Simulation summary

DFT-r2SCAN run on CrNi9Al2 in P4/mmm finished: ε1 at 633 nm = -14, imaginary dielectric function ε2(633 nm) = 30
DFT-r2SCAN run on Sc₂RuGe₂ in #127 finished: average interband ε₂ between 800 and 2500 nm = 18
r²SCAN+U run on LaFeO4 in I41/amd finished: electric field gradient Vzz at La = -9.95 ×10²¹ V/m², EFG asymmetry parameter η at the La site = 0.00, La quadrupolar coupling magnitude = 49.6 MHz, frequency of the uppermost La NQR line = 10.6 MHz, electric field gradient Vzz at Fe = -1.65 ×10²¹ V/m², EFG asymmetry parameter η at the Fe site = 0.00
DFT-r2SCAN run on YbGa in #221 finished: λ at the reflectance dip = 600 nm, reflectance at the dip minimum = 49 %
r²SCAN+rVV10 run on C5H5Cl2N3 in Iba2 finished: average electron effective mass = 3.60 m₀
DFT-r2SCAN run on CaAu₄Cd₂ in #139 finished: imaginary dielectric function ε2 (interband only) at 0.5 eV = 37, imaginary dielectric function ε2 (interband only) at 0.75 eV = 34, imaginary dielectric function ε2 (interband only) at 1 eV = 32, imaginary dielectric function ε2 (interband only) at 1.25 eV = 31, imaginary dielectric function ε2 (interband only) at 1.5 eV = 28, imaginary dielectric function ε2 (interband only) at 2 eV = 23
DFT-r2SCAN run on CaPtSbO₆ in #163 finished: site-resolved magnetic moment (Pt) = 0.28 Bohr magnetons, site-resolved magnetic moment (O) = 0.10 Bohr magnetons
DFT-HSE06 run on Li₂MoO₃(TeO₃) in #14 finished: computed band gap = 4.26 eV
DFT-r2SCAN run on Ca8Pd3Pt2 in Cmmm finished: dNN(Ca–Pd) = 2.99 angstrom, dNN(Ca–Pt) = 3.00 angstrom
r²SCAN+rVV10 run on C12H12N10NiO4S2 in P-1 finished: onset of opposite-spin states below the top of the valence band = 0.10 eV, energy separation between the spin-up and spin-down conduction band minima = 0.00 eV
DFT-r2SCAN run on Ca₃CuAl₃Sn₂ in #189 (remark: metallic, and in good metals electrons carry most of the heat) finished: electronic part of the thermal conductivity at 300 K derived from the electrical resistivity via the W–F law = 21 W/mK, B/G ratio = 1.35, speed of sound (longitudinal) = 5.26 km s⁻¹, sound velocity vT (shear mode) = 3.21 km s⁻¹, average elastic wave velocity vm = 3.55 km s⁻¹, ΘD = 373 K, minimum lattice thermal conductivity = 0.81 W/mK
r²SCAN+rVV10 run on NiPdTaTe3 in P21/m finished: mean atomic volume = 23.8 Å^3/atom
r²SCAN+U run on Mn₄OF₆ in #137 finished: elastic shear modulus = 40.4 GPa, tensile modulus = 108 GPa, Poisson's ratio ν = 0.34, density = 4.39 g/cm^3, bulk modulus (K) = 110 GPa, universal anisotropic index = 0.17
DFT-r2SCAN run on Pd₄Ag₃ in #139 finished: average interband ε₂ between 800 and 2500 nm = 32
DFT-r2SCAN run on La₂Ni₃Zn₅ in #115 finished: optical reflectivity R at 450 nm = 57 %, optical reflectivity R at 550 nm = 63 %, optical reflectivity R at 633 nm = 65 %, optical reflectivity R at 650 nm = 66 %
DFT-r2SCAN run on Mg₂ZnAl in #8 finished: electric field gradient Vzz at Zn = 0.63 ×10²¹ V/m², EFG asymmetry parameter η at the Zn site = 0.26, Zn quadrupolar coupling magnitude = 1.87 MHz, frequency of the uppermost Zn NQR line = 0.552 MHz, electric field gradient Vzz at Al = -0.67 ×10²¹ V/m², EFG asymmetry parameter η at the Al site = 0.34
DFT-r2SCAN run on CuTi₂O₂(PO₄)₂ in #14 finished: average electron effective mass = 4.00 m₀
DFT-r2SCAN run on La2Y2Mg in C2/m finished: mean atomic volume = 33.4 Å^3/atom
DFT-r2SCAN run on Mg₅AgAu₄ in #123 finished: L* = 94, a* = -1, b* = 0.00, chroma C* = 1
DFT-r2SCAN run on Fe6Pd12Zn in R-3 finished: g(EF) = 0.61 per eV per atom
DFT-HSE06 run on Ba₃Al₂ZrO₈ in #164 finished: computed band gap = 5.20 eV
r²SCAN shifted to the HSE06 gap run on Rb₂CaP₂O₆ in #166 finished: direct absorption onset at α = 1 μm⁻¹ = 7.44 eV, computed blueshift of the absorption onset from the bandgap = 1.05 eV, direct absorption onset at α = 10 μm⁻¹ = 7.71 eV, direct absorption coefficient at 589 nm = 0.00 per μm, ideal solar cell efficiency η (thickness L = 0.5 μm, direct absorption) = 0.0 %
r²SCAN+rVV10 run on NaPb₂BiSe₄ in #10 finished: average electron effective mass = 0.13 m₀
DFT-r2SCAN run on Sc2ZrRu5Si2 in P4/mbm finished: electric field gradient Vzz at Sc = -1.87 ×10²¹ V/m², EFG asymmetry parameter η at the Sc site = 0.85, Sc quadrupolar coupling magnitude = 9.94 MHz, frequency of the uppermost Sc NQR line = 1.97 MHz, electric field gradient Vzz at Zr = -2.26 ×10²¹ V/m², EFG asymmetry parameter η at the Zr site = 0.00